DFT results

beta-Ga2O3 [C2/m], N on O's site next to interstitial H, on the O site with 3 Ga neighbours at a mean 1.91 Å, net spin 1 μB at charge +3 and 0 μB at charge +2, in a metastable form at charge +2
functional: HISS + one-dimensional multiphonon theory with HSE06 coupling
remark: the pair isn't bound at some charges; the host also self-traps holes; the repulsion is overstated; such values missed their lab check badly, and real capture can be far faster
direct multiphonon capture cross-section at 300 K (hole capture at charge +2): 1.5e-24 cm²

reaction Ru(Me-amd)2(CO)2* → Ru(Me-amd)(CO)2* + Me-amd* on Ru(10-15) precovered with 17.7 Si per nm², 1.69 nm² cell, Me-amd: N,N'-dimethylacetamidinate
functional: r2SCAN+rVV10//rev-vdW-DF2
remark: this method puts whole depositions too far uphill; the surface itself rearranges; the layer rearranges into a lower form than its reference; the layer is metastable
reaction energy (each species adsorbed separately): -3.42 eV